DFT results

one Ti atom on free-standing monolayer 1H-TaS2 with one Ta vacancy (where it lands) was studied in rev-vdW-DF2, where its Bader charge of Ti equals 1.64 e, its Hirshfeld moment of Ti equals 0.00 μB, its net spin moment equals 0 μB, its shortest Ti-S distance equals 2.45 Å and its shortest Ti-Ta distance equals 3.38 Å.
Within r2SCAN, an O atom (bonded to 3 In; to 4 In without the defect; 3.67 Å from the defect) at an O vacancy (charge 0; the missing O was bonded to 4 In; nearest metals In at 1.7 Å, In at 1.9 Å, In at 2.4 Å, In at 2.7 Å and In at 3.5 Å) in amorphous mixed oxide of indium, gallium and zinc in the atomic proportions 4:1:1 (remark: not checked against measurements; a learned potential made the glass; with the core hole its sign may differ) is found to have an initial-state O 1s binding-energy shift (relative to its element's mean in the defect-free film) of -0.09 eV and an initial-state O 1s binding-energy shift (relative to the same atom without the defect) of -0.18 eV.
1/6[11-2](111) slip in GaSb [F-43m] (glide-set plane, 2% in-plane biaxial tension) was studied in HSE06 on r2SCAN geometries (remark: not checked against measurements; the cell has little or no gap), where its unstable stacking fault energy (relaxed only along the normal) equals 1058 mJ/m² and its fault energy after the whole slip (relaxed only along the normal) equals 55.0 mJ/m².
Within r2SCAN+rVV10, the reaction Si-O + HBr → Si-Br + H-O of one molecule with one Si-O bond in amorphous SiO2 (at one 1.6 Å bond picked as typical, with the attacked Si bonded to 4 O, and the leaving O to 2 Si at an angle of 165° to the bond, at the transition state) (remark: a learned potential made the glass; the attacked bond doesn't fully break) is found to have a Bader charge of the attacked Si of 3.17 e, a Bader charge of the leaving O of -1.52 e, a Bader charge of the molecule's Br of -0.70 e and a Bader charge of the transferred H of 0.68 e.
the third transition state in the aqueous cleavage of the Si-N bond of Si(NH2)3-N(CH3)2 (a cluster model of SiCN) by acid hydrolysis with H3O⁺ (3 further explicit waters, etchant at 1 mol/L, associative path; at this point: Si-N breaks and H transfer) was studied in B3LYP-D4/C-PCM, where its Si-N distance (bond to the leaving group) equals 2.921 Å and its magnitude of the imaginary frequency equals 112 cm-1.
The etch step (*Si)GeF3 + F(g) → *Si• + GeF4(g) (F• breaking the last Ge-Si back bond, from the Ge side; once the site has reacted with 2 F2; Ge in place of the reacting Si atom) on mono-F-terminated Si(100)-(2×1) (one F bonded to each dimer atom) (in-plane supercell area: 1.18 nm2) was studied in rev-vdW-DF2//r2SCAN+rVV10 (remark: not checked against measurements), where its reaction energy (from the separated reactants to the separated products) equals -2.98 eV.
A Ga atom (bonded to 4 O; 2.58 Å from the defect) at interstitial H (charge -1; as H on metal; nearest metals In at 1.8 Å, In at 2.2 Å, Ga at 2.6 Å, In at 2.8 Å and In at 3.4 Å) in amorphous In-Ga-Zn oxide (In:Ga:Zn = 3:1:1) was studied in r2SCAN (remark: such values missed their lab check; a learned potential made the glass; usually not the lowest form at this charge; includes a lasting rearrangement of the glass), where its quadrupole coupling C_Q of ⁷¹Ga equals 15.6 MHz and its field-gradient asymmetry η equals 0.35.
The reaction O-H* + Mo(NtBu)2(NMe2)2 → O-Mo(NtBu)2(NMe2)* + HNMe2 (Mo(NtBu)2(NMe2)2 = bis(tert-butylimido)bis(dimethylamido)molybdenum) at a full inhibitor layer of acetylacetone (enol) (bound by Hacac + OH* → C5H7O2* + H2O; 3.6 per nm²), less one molecule per cell, on amorphous Al2O3 film surface with an areal OH density of 7.2/nm² (10 Pa gas pressure, 1.11 nm² cell) was studied in transition-state theory on HSE06-D3(BJ)//r2SCAN+rVV10 (remark: not checked against measurements; a lower path may exist; crowded by its periodic images; one patch of a glass that a learned potential made; the slab has a lower form; with estimated vibrations), where its Arrhenius activation energy of the reaction from the adsorbed state (250 °C) equals 2.10 eV and its log10 of the rate constant of the reaction from the adsorbed state in s⁻¹ (250 °C) equals -11.8.